{"compound": "Ga2AlAs3", "space_group": "Imm2", "method": "DFT-PBEsol", "volume [Å³ per atom]": 23}
{"compound": "PtNiGeSi", "space_group": "P21/m, No. 11", "method": "DFT-PBE", "lattice constant a [Å]": 5.379, "lattice constant b [Å]": 3.576, "lattice constant c [Å]": 6.090, "density [g/cm³]": 10.05, "mean distance to the nearest neighbour [Å]": 2.386, "β of the conventional cell [°]": 90.05}
{"compound": "LuGa2AlO6", "space_group": "R3", "method": "DFT-r2SCAN", "lattice constant a [Å]": 5.106, "lattice constant c [Å]": 13.73, "density [g/cm³]": 7.030, "mean distance to the nearest neighbour [Å]": 1.946}
{"compound": "Hg2Zn2S3Se", "space_group": "Pm, No. 6", "method": "DFT-PBE", "density [g/cm³]": 6.048, "mean distance to the nearest neighbour [Å]": 2.451, "lattice constant a [Å]": 6.787, "lattice constant b [Å]": 4.064, "lattice constant c [Å]": 7.039, "β of the conventional cell [°]": 90.03}
{"compound": "YSeH", "space_group": "P-6m2, No. 187", "method": "DFT (LDA)", "volume [Å³ per atom]": 16}
{"compound": "MnMgSSe", "system": "nanosheet", "method": "DFT-HSE06", "remark": "not the ground state; doubtful", "ionization potential [eV]": 6.5}
{"compound": "Hf3CN2", "space_group": "P6322, No. 182", "system": "+1.6% (0001) biaxial strain", "method": "TPSS", "calculated band gap [eV]": 0.0}
{"compound": "GeSnO4", "space_group": "Cmmm, No. 65", "method": "DFT-PBEsol", "remark": "doubtful", "mean electronic relative permittivity": 4.646}